Calculated properties

tetragonal lithium mercury thallium oxide LiHg<sub>2</sub>TlO<sub>4</sub> (I-42m, No. 121) by SevenNet-0+D3(BJ) (machine-learned potential) -> formation energy -0.8 eV per atom
orthorhombic Ca4 S1 Se3 (Cmmm, No. 65) by DFT (LDA) -> formation energy -2.2 eV per atom